Calculated properties

Within DFT (r2SCAN), the (110) beta-Zn2P2O7 surface is found to have a H2 adsorption energy ΔE_ads in the molecular state from r2SCAN of -0.12 eV.